Computed values

With r²SCAN ΔSCF on HSE06 geometries, we obtain for a Si atom (bonded to 4 O at 1.58 to 1.74 Å; 2.3 Å from the defect's centre; 2.4 Å into the amorphous SiO2 from the interface) at interstitial H (charge +1; 1.3 Å into the amorphous SiO2 from the interface) in a stack of SiO<sub>2</sub>/Si(110) (remark: atoms' shifts narrowly missed their lab check; one small model of the interface; the frozen core made Si's shifts 12% too large in test molecules) a XPS binding-energy shift of Si 2p from the same atom's defect-free value of 1.26 eV. Calculations on SiF<sub>3</sub>CH<sub>3</sub>(ads) → CH<sub>3</sub>(ads) + SiF<sub>3</sub>(ads) on hexagonal MoSi<sub>2</sub>(10-11) (Si termination) with r²SCAN+rVV10//rev-vdW-DF2 (remark: not checked against measurements) yield a reaction energy with each species adsorbed separately of -0.39 eV. With r²SCAN on HSE06 geometries, we obtain for interstitial Ta in diamond cubic Si (Fd-3m) (charge 0, spin 1/2, about C3v symmetry, nucleus: Si with 4 Si at 2.32 to 2.48 Å and 1 Ta at 2.46 Å, 2.46 Å from the atom with the most spin, mean of 3 alike) (remark: sensitive to the k-mesh; the isotropic part lacks core polarization) a Fermi-contact hyperfine coupling a for silicon-29 of 5.66 MHz and a ²⁹Si anisotropic HFCC A<sub>aniso</sub> (A∥ = A<sub>iso</sub> + 2A_aniso) of -0.16 MHz. Calculations on SiCl<sub>2</sub>(NiPr<sub>2</sub>) → SiCl<sub>2</sub> + NiPr<sub>2</sub> (gas phase) with ωB97M-V//ωB97X-D3(BJ) (remark: not checked against measurements) yield a 0 K bond dissociation energy of 2.04 eV. With RPBE//rev-vdW-DF2, we obtain for the surface reaction CNH<sub>2</sub>_ads → NH<sub>2</sub>_ads + C<sub>ads</sub> at the Al-terminated (110) surface of Al<sub>3</sub>Ti (remark: not checked against measurements) a reaction energy with each species adsorbed separately of -0.62 eV. With LAK + Landauer transport, we obtain for F at the Σ5 (310)[001] symmetric tilt grain boundary in bcc W (interstitial, 3.15 solute atoms per nm²) (remark: the same calculation in r2SCAN missed its lab check on pure metals' clean boundaries; may not be converged) a ΔRA relative to the clean boundary of 0.32 fΩ m², an area-normalized resistance of 1.61 fΩ m², an average electron reflection coefficient of 55.2 % and a Landauer conductance per unit area of 0.3436 ×10¹⁵ S/m². With RPBE ΔSCF on r²SCAN+rVV10 geometries, we obtain for an F atom (in F4S, which has no bond to the surface; bonded to S; one of 2 alike) of reacted SF6 (split into F4S (with no bond to the surface) and 2 × F (on Ti)) on TiN(111), with a full layer of O in the places of the next N, and H on one O in three (coverage 1.08 per nm²) (remark: its lab check passed, but had no case like this; an idealized termination; other products may be lower; a charge-transfer final state, so the main line may lie higher) a F 1s core-level binding energy relative to E<sub>F</sub> (calibrated against one experimental peak) of 687.29 eV. With DFT-r2SCAN, we obtain for an O atom (bonded to 3 In and 1 Zn; 2.70 Å from the defect) at interstitial H (charge -1; as a hydroxyl; nearest metals In at 2.5 Å, In at 2.7 Å, Ga at 2.8 Å, In at 2.8 Å and In at 2.9 Å) in amorphous In-Ga-Zn oxide (In:Ga:Zn = 2:2:1) (remark: such values missed their lab check; a learned potential made the glass; metals trap two of the electrons, and in HSE06 such forms are almost never as stable as charge +1) a NQCC C_Q for ¹⁷O of 1.87 MHz and a quadrupole asymmetry parameter η of 0.37. Calculations on the reaction Ru(EtCp)2 → Ru(EtCp)* + EtCp* (Ru(EtCp)2 = bis(ethylcyclopentadienyl)ruthenium) at a full inhibitor layer of butylamine (bound by BuNH2 → C4H10N* + ½ H2; 6.1 per nm²) on clean Cu(111) (at a gas pressure of 10 Pa, in a 1.48 nm² simulation cell) with transition-state theory on r²SCAN+rVV10 (remark: not checked against measurements; a surface atom is drawn up, over an unknown barrier; from a constrained structure, not a true saddle; its electronic state is in doubt; the final products' energy is unknown; with estimated vibrations) yield a log10 of the net rate per site in s⁻¹ at 150 °C, ignoring competing reactions of -50.3, a log10 of the net rate per site in s⁻¹ at 250 °C, ignoring competing reactions of -40.8 and a log10 of the net rate per site in s⁻¹ at 350 °C, ignoring competing reactions of -34.3. With scalar-relativistic PBE0, we obtain for a free pair of neutral iron and germanium atoms (lowest electronic state found, relative to the separated-atom limit) (remark: not checked against measurements) a pair potential V(r) at r = 1.2 Å of 37.58 eV, a pair potential V(r) at r = 1.3 Å of 22.97 eV, a pair potential V(r) at r = 1.4 Å of 13.84 eV, a pair potential V(r) at r = 1.5 Å of 8.085 eV, a pair potential V(r) at r = 1.6 Å of 4.429 eV and a pair potential V(r) at r = 1.8 Å of 0.114 eV. Calculations on an O atom (of a hydroxyl; neighbours Ga at 1.92 Å (which has 5 O), In at 2.14 Å (6 O), In at 2.25 Å (6 O); H at 1.021 Å; 1.02 Å from the defect) at interstitial H (charge +1; as a hydroxyl; nearest metals Ga at 2.4 Å, In at 2.5 Å, Ga at 2.5 Å, In at 2.5 Å and In at 2.6 Å) in amorphous indium-gallium oxide (3:1 In:Ga) with LAK on r²SCAN geometries (remark: such values missed their lab check; a learned potential made the glass; the structure isn't a minimum in HSE06) yield a NQCC C_Q for ¹⁷O of -4.14 MHz and a quadrupole asymmetry parameter η of 0.14. Calculations on gaseous BF2Cl⁺ (doublet, cation of: chlorodifluoroborane) with ωB97X-D3(BJ) yield a r(B-F) (center to ligand) of 1.275 Å, a boron–chlorine distance of 1.923 Å, a Cl-B-F bond angle of 112 deg and a F–B–F valence angle of 136 deg.